fourth intermediate in the aqueous cleavage of the Ge-O bond of GeF3-OSiH3 (a cluster model of SiGe's oxide) by H3PO4, 3 further explicit waters, etchant at 1 mol/L, associative path; at this point: adduct by B3LYP-D4/C-PCM => internuclear distance of the scissile Ge–O bond to the leaving group 1.998 Å
diamond cubic Si [Fd-3m], Te on Si's site, charge +1, 1 unpaired electron, no free-carrier scattering, 1e20 defects/cm³ by r2SCAN + T-matrix and Boltzmann transport (remark: this method missed its lab check on dopants that give free carriers; leaves out scattering by the defect's spin or reorientation; sensitive to a small gap between the defect's levels) => mode-averaged phonon-defect scattering rate at ν = 1 THz 0.66 ns⁻¹, mode-averaged phonon-defect scattering rate at ν = 1.5 THz 5.4 ns⁻¹, mode-averaged phonon-defect scattering rate at ν = 2 THz 61 ns⁻¹, mode-averaged phonon-defect scattering rate at ν = 3 THz 130 ns⁻¹, mode-averaged phonon-defect scattering rate at ν = 4 THz 120 ns⁻¹, mode-averaged phonon-defect scattering rate at ν = 6 THz 120 ns⁻¹
two-atom system of uncharged Fe and Au in free space, lowest-energy state found, zero impact parameter, as a function of c.m. collision energy by scalar-relativistic MP2 (remark: not checked against measurements) => turning-point distance for a collision energy of 1 eV 1.871 Å, turning-point distance for a collision energy of 3 eV 1.778 Å, turning-point distance for a collision energy of 10 eV 1.597 Å, turning-point distance for a collision energy of 30 eV 1.368 Å, turning-point distance for a collision energy of 100 eV 1.097 Å
dissociation of PbOF into PbF and O in the gas phase by ωB97M-V//ωB97X-D3(BJ) (remark: not checked against measurements) => D_0 2.69 eV
wurtzite AlN co-doped with Mg (8.33% of cation sites) and Ti (8.33% of cation sites), (0001) thin film under -1% biaxial strain, one quasirandom Al$_{40}$Mg$_{4}$Ti$_{4}$N$_{48}$ supercell by r2SCAN+rVV10 (remark: the same calculation in HSE06 missed its lab check) => calculated energy gap (counting any defect levels) 2.33 eV
rupture of the B–O linkage in [B(OH)$_{2}$F-OSiH$_{3}$]⁻, a molecular cluster model of borosilicate glass, on reaction with OH⁻ under aqueous conditions, with 3 extra water molecules treated explicitly, 1 mol L⁻¹ etchant, via a dissociative pathway by ωB97M-V/SMD//B3LYP-D4 (remark: this method missed its lab check; continuum solvation is poor at so high a charge) => free energy of the pre-reaction complex with respect to the isolated reactants at 25 °C 31.2 kJ/mol, Gibbs energy of the first transition state relative to the separated reactants (B-O breaks, 25 °C) 74.9 kJ/mol, Gibbs free energy of the intermediate (bond cleaved, nothing in its place) relative to the separated reactants at 25 °C 39.2 kJ/mol, ΔG‡ of TS2 measured from the separated reactants at 25 °C (B–O formation with 2 H transfers) 79.9 kJ/mol, ΔG$_{PC}$ relative to isolated reactants (T = 25 °C) 6.7 kJ/mol
the gas-phase protolysis WCl5 + HI → WCl4I + HCl by ωB97X-D3(BJ) => Δ‡S at 298 K and 1 bar (doublet PES, referenced to separated reactants) -146.3 J/(mol K), zero-point energy correction to the activation enthalpy from separated reactants (doublet pathway) -1.5 kJ/mol
beta-gallia [No. 12], substitutional Fe on the Ga site, octahedral Ga site, charge +2, 3 unpaired electrons by DFT (r2SCAN) => minimum principal value of the onsite force-constant tensor Φ$_{ii}$ of the iron atom 25.6 eV/Å², on-site force constant of Fe along the intermediate principal axis 28.8 eV/Å², largest eigenvalue of the on-site force-constant matrix of Fe 31.0 eV/Å²
amorphous oxide with a metal composition of In:Ga:Zn = 1:2:1, O atom (bonded to 2 In and 1 Ga; 2.49 Å from the defect) at an O vacancy holding one H (charge -1; as H on metal; the missing O was bonded to 1 In and 2 Ga; nearest metals Ga at 1.9 Å, In at 2.5 Å, Ga at 2.7 Å, In at 3.0 Å and In at 3.6 Å) by HSE06 on r2SCAN geometries (remark: such values missed their lab check; a learned potential made the glass; metals trap two of the electrons, and in HSE06 such forms are almost never as stable as charge +1; includes a lasting rearrangement of the glass) => ¹⁷O quadrupolar coupling constant C_Q 6.82 MHz
the reaction Co(Me-amd)2* + H* → Co(Me-amd)* + HMe-amd* on Al/Co-terminated CoAl(110), HMe-amd: N,N'-dimethylacetamidine, Me-amd: N,N'-dimethylacetamidinate by harmonic transition-state theory on rev-vdW-DF2 (remark: this method missed its lab check on barriers; the saddle has no imaginary mode on a rigid slab; the program warned about an electronic state; the saddle is only one stage's, and another may be higher; DFT didn't follow the whole path) => log10 of the forward rate constant in s⁻¹ at 200 °C, per site at unit coverages -10.1, log10 of the forward rate constant in s⁻¹ at 300 °C, per site at unit coverages -6.2, log10 of the forward rate constant in s⁻¹ at 400 °C, per site at unit coverages -3.4, log10 of the site-normalized backward rate constant in s⁻¹ at unit coverages, 300 °C -0.1
Si$_{0.5}$Ge$_{0.5}$(100)-(2×1), with one F on each dimer atom, etch step (*Si)GeF3 + F(g) → *Si• + GeF4(g) (F• breaking the last Ge-Si back bond, from the Ge side; once the site has reacted with 2 F2), site with one Ge atom initially bonded to three F (1.70, 1.74, 1.75 Å) and one Si (2.38 Å), 1.22 nm² surface cell by HSE06-D3(BJ)//r2SCAN+rVV10 (remark: not checked against measurements; one random arrangement of the alloy) => ΔE$_{rxn}$ (separated reactants → separated products) -2.75 eV
cementite-type Pd$_{3}$P, r²SCAN meta-GGA geometry, axes labelled b, a, c from longest to shortest by LAK => specific Sharvin conductance, (111) plane 0.424 ×10¹⁵ S/m²
the reaction HCOOH* → HCO* + OH* on Co(0001) by harmonic transition-state theory on rev-vdW-DF2 (remark: this method missed its lab check on barriers; the barrier may be far too high, as the path may not begin at the reactant's lowest pose) => lg(k$_{fwd}$/s⁻¹) at 200 °C 5.7, lg(k$_{fwd}$/s⁻¹) at 300 °C 6.8, lg(k$_{fwd}$/s⁻¹) at 400 °C 7.6, log10 of the site-normalized backward rate constant in s⁻¹ at unit coverages, 300 °C 3.6, log10 of the probability of reaction per surface impingement from the gas at 300 °C -4.1
clean (110) facet of Mo, reaction MoCl5 → MoCl4* + Cl* at a full inhibitor layer of 1-hexyne (bound by BuCCH → C6H9* + ½ H2; 5.9 per nm²), less one molecule per cell,, 1.54 nm² surface unit cell, gas-phase pressure of 10 Pa by transition-state theory on rev-vdW-DF2//r2SCAN+rVV10 (remark: not checked against measurements; from a constrained structure, not a true saddle; the adsorbed precursor is ionized, so this holds only at about one per cell; the inhibitors move aside, over an unknown barrier; the rate leaves out the wait in a deeper state, so may be far too fast; the top may be a constrained point on the way into the layer; with estimated vibrations) => Arrhenius activation energy for reaction from the adsorbed state (400 °C) 0.86 eV, lg(k/s⁻¹) for the reaction starting from the adsorbed state, 400 °C 5.7, log10 of the forward rate per site in s⁻¹ at 400 °C, ignoring the reverse reaction -0.2
the aqueous oxidation of the Si-H bond of SiH(GeH3)2-H (a cluster model of SiGe) by peracetic acid, 3 further explicit waters, etchant at 1 mol/L, one-step oxidation by LC-ωPBE-D3(BJ)/SMD//B3LYP-D4 (remark: this method missed its lab check; the change with temperature is unreliable; B3LYP-D4 and ωB97M-V disagree, so the saddle may be misplaced) => base-10 logarithm of the per-bond Eyring rate in s⁻¹ at 80 °C and an etchant concentration of 1 mol L⁻¹ -12.8
adsorbate-free (111) surface of CoSi$_{2}$ with Si/Co/Si as its top three atomic layers, surface Si atom (bonded to 3 Co and 2 Si, and to B of the adsorbate; level with the adsorbate-free surface's top heavy atom) beside reacted B2H6 (split into B2H5 (on Co and Si) and H (on Co)), areal coverage of 0.91 per square nanometer by r2SCAN on r2SCAN+rVV10 geometries (remark: other products may be lower) => Bader charge on Si in the ground state 0.93 e, Bader atomic charge q(Si) in the core-hole final state, hole charge counted -0.36 e